First-principles data

Te2 Y3 (No. 166) by r²SCAN+rVV10 => average partial charge on yttrium by Bader partitioning 1.03 e, average partial charge on tellurium by Bader partitioning -1.55 e
Bi1 Cu5 La12 (No. 71) by DFT-r2SCAN => average partial charge on lanthanum by Bader partitioning 0.75 e, average partial charge on copper by Bader partitioning -1.45 e, average partial charge on bismuth by Bader partitioning -1.75 e
Ag1 Au2 Y4 (No. 166) by DFT-r2SCAN => average partial charge on yttrium by Bader partitioning 1.60 e, average partial charge on silver by Bader partitioning -1.34 e, average partial charge on gold by Bader partitioning -2.52 e
K2CeBr4F2 (C2/m) by r²SCAN+rVV10 => average partial charge on potassium by Bader partitioning 0.88 e, average partial charge on cerium by Bader partitioning 2.28 e, average partial charge on bromine by Bader partitioning -0.66 e, average partial charge on fluorine by Bader partitioning -0.70 e
Ca1 Ga3 Sr2 Zn4 (No. 115) by DFT-r2SCAN => average partial charge on strontium by Bader partitioning 1.35 e, average partial charge on calcium by Bader partitioning 1.26 e, average partial charge on zinc by Bader partitioning -0.47 e, average partial charge on gallium by Bader partitioning -0.69 e
Pt2 Sc1 Zn2 (No. 11) by DFT-r2SCAN => average partial charge on scandium by Bader partitioning 1.66 e, average partial charge on platinum by Bader partitioning -1.14 e, average partial charge on zinc by Bader partitioning 0.31 e
ordered W$_{0.5}$Mo$_{0.5}$B (No. 109) by DFT-r2SCAN => average partial charge on tungsten by Bader partitioning 0.82 e, average partial charge on molybdenum by Bader partitioning 0.76 e, average partial charge on boron by Bader partitioning -0.79 e
In3 K3 O8 Pd1 (No. 166) by DFT-r2SCAN => average partial charge on potassium by Bader partitioning 0.84 e, average partial charge on palladium by Bader partitioning 1.42 e, average partial charge on indium by Bader partitioning 1.89 e, average partial charge on oxygen by Bader partitioning -1.20 e
Sr2CoAsN (P4/mmm) by DFT-r2SCAN => average partial charge on strontium by Bader partitioning 1.41 e, average partial charge on cobalt by Bader partitioning 0.30 e, average partial charge on arsenic by Bader partitioning -1.54 e, average partial charge on nitrogen by Bader partitioning -1.58 e
trimanganese carbide (No. 62) by DFT-r2SCAN => average partial charge on manganese by Bader partitioning 0.51 e, average partial charge on carbon by Bader partitioning -1.53 e
Ba3 O9 Pt2 (No. 167) by DFT-r2SCAN => average partial charge on barium by Bader partitioning 1.64 e, average partial charge on platinum by Bader partitioning 1.82 e, average partial charge on oxygen by Bader partitioning -0.95 e
Br7 Cs1 K2 Pb2 (No. 44) by r²SCAN+rVV10 => average partial charge on cesium by Bader partitioning 0.90 e, average partial charge on potassium by Bader partitioning 0.82 e, average partial charge on lead by Bader partitioning 1.19 e, average partial charge on bromine by Bader partitioning -0.70 e
Au2 Si3 Y3 (No. 63) by DFT-r2SCAN => average partial charge on yttrium by Bader partitioning 1.62 e, average partial charge on gold by Bader partitioning -1.34 e, average partial charge on silicon by Bader partitioning -0.73 e
diiodine tetroxide (No. 14) by r²SCAN+rVV10 => average partial charge on iodine by Bader partitioning 2.17 e, average partial charge on oxygen by Bader partitioning -1.09 e
CdSnSbAs (I212121) by r²SCAN+rVV10 => average partial charge on cadmium by Bader partitioning 0.45 e, average partial charge on tin by Bader partitioning 0.60 e, average partial charge on antimony by Bader partitioning -0.37 e, average partial charge on arsenic by Bader partitioning -0.68 e
S2 Sc3 Se2 (No. 12) by DFT-r2SCAN => average partial charge on scandium by Bader partitioning 1.77 e, average partial charge on selenium by Bader partitioning -1.33 e, average partial charge on sulfur by Bader partitioning -1.32 e
Ba3 In1 Rh3 (No. 63) by DFT-r2SCAN => average partial charge on barium by Bader partitioning 1.09 e, average partial charge on rhodium by Bader partitioning -1.09 e, average partial charge on indium by Bader partitioning -0.02 e
Sr4SnBiO (Cmcm) by r²SCAN+rVV10 => average partial charge on strontium by Bader partitioning 1.37 e, average partial charge on tin by Bader partitioning -1.98 e, average partial charge on bismuth by Bader partitioning -1.95 e, average partial charge on oxygen by Bader partitioning -1.55 e
Cu3 Hf1 (No. 59) by DFT-r2SCAN => average partial charge on hafnium by Bader partitioning 1.62 e, average partial charge on copper by Bader partitioning -0.54 e
B1 Mg1 Ni2 Rh1 (No. 123) by DFT-r2SCAN => average partial charge on magnesium by Bader partitioning 1.61 e, average partial charge on nickel by Bader partitioning -0.25 e, average partial charge on rhodium by Bader partitioning -0.85 e, average partial charge on boron by Bader partitioning -0.26 e
Hf1 Ni1 O6 Pt1 (No. 102) by r²SCAN+U => average partial charge on nickel by Bader partitioning 1.45 e, average partial charge on platinum by Bader partitioning 1.99 e, average partial charge on hafnium by Bader partitioning 2.74 e, average partial charge on oxygen by Bader partitioning -1.03 e
Na2CuHgF6 (P21/c) by r²SCAN+U => average partial charge on sodium by Bader partitioning 0.91 e, average partial charge on copper by Bader partitioning 1.41 e, average partial charge on mercury by Bader partitioning 1.30 e, average partial charge on fluorine by Bader partitioning -0.76 e
Ac1 H1 O2 (No. 4) by DFT-r2SCAN => average partial charge on actinium by Bader partitioning 2.28 e, average partial charge on oxygen by Bader partitioning -1.41 e, average partial charge on hydrogen by Bader partitioning 0.55 e
Mg1 O5 Rh1 Sr2 (No. 36) by DFT-r2SCAN => average partial charge on strontium by Bader partitioning 1.57 e, average partial charge on magnesium by Bader partitioning 1.73 e, average partial charge on rhodium by Bader partitioning 1.49 e, average partial charge on oxygen by Bader partitioning -1.27 e
Ca1 Sc4 (No. 139) by DFT-r2SCAN => average partial charge on calcium by Bader partitioning 1.04 e
La6Mg5Bi (Cmmm) by DFT-r2SCAN => average partial charge on lanthanum by Bader partitioning 0.78 e, average partial charge on magnesium by Bader partitioning -0.59 e, average partial charge on bismuth by Bader partitioning -1.75 e
Bi1 Cu1 Sb1 Sr1 (No. 129) by r²SCAN+rVV10 => average partial charge on strontium by Bader partitioning 1.38 e, average partial charge on copper by Bader partitioning -0.11 e, average partial charge on bismuth by Bader partitioning -0.49 e, average partial charge on antimony by Bader partitioning -0.78 e
SrCu4In2 (I4/mcm) by DFT-r2SCAN => average partial charge on strontium by Bader partitioning 1.35 e, average partial charge on copper by Bader partitioning -0.33 e, average partial charge on indium by Bader partitioning -0.02 e
Ag3 Cl8 Os1 (No. 21) by r²SCAN+rVV10 => average partial charge on silver by Bader partitioning 0.68 e, average partial charge on osmium by Bader partitioning 1.57 e, average partial charge on chlorine by Bader partitioning -0.45 e
YPt4Au (F-43m) by DFT-r2SCAN => average partial charge on yttrium by Bader partitioning 1.91 e, average partial charge on platinum by Bader partitioning -0.42 e, average partial charge on gold by Bader partitioning -0.24 e
Mg6Ga12Sn (R-3) by DFT-r2SCAN => average partial charge on magnesium by Bader partitioning 1.52 e, average partial charge on gallium by Bader partitioning -0.72 e, average partial charge on tin by Bader partitioning -0.45 e
C8H24O12Si8 (R-3) by r²SCAN+rVV10 => average partial charge on hydrogen by Bader partitioning 0.04 e, average partial charge on silicon by Bader partitioning 3.26 e, average partial charge on carbon by Bader partitioning -0.83 e, average partial charge on oxygen by Bader partitioning -1.70 e